At the DD-r²SCANH level, BeNaP (space group Pnma, orthorhombic) shows a calculated bandgap energy of 2.54 eV.
At the DFT (r2SCAN) level, Eu2RhSi3 (space group C2221) shows a calculated bandgap energy of 0.00 eV.